Calculated properties

## dissociation of adsorbed MoO into adsorbed Mo and O on Mo(110) with 7.1 preadsorbed C atoms per nm², supercell area of 1.12 nm²
harmonic transition-state theory on RPBE//rev-vdW-DF2 results
remark: the surface itself rearranges; the layer rearranges into a higher form than its reference, and a lower one may exist; the layer has a lower arrangement that the search missed; the search may have missed a lower arrangement of the layer; may include a further rebuilding of the surface; only an estimate, as no saddle converged
log10 of the forward rate constant in s⁻¹ (200 °C): 3.0
log10 of the forward rate constant in s⁻¹ (300 °C): 4.7
log10 of the forward rate constant in s⁻¹ (400 °C): 6.0

## reaction Ru(acac)2(CO)* → Ru(acac)2* + CO* on Ru(10-11), acac: acetylacetonate
harmonic transition-state theory on r2SCAN+rVV10//rev-vdW-DF2 results
remark: the same calculation in rev-vdW-DF2 missed its lab check on barriers; an earlier saddle may be higher; no saddle was found on the path
log10 of the forward rate constant in s⁻¹ (200 °C): 9.8
log10 of the forward rate constant in s⁻¹ (300 °C): 10.7
log10 of the forward rate constant in s⁻¹ (400 °C): 11.3
log10 of the backward rate constant in s⁻¹ (300 °C, per site at unit coverages): 10.3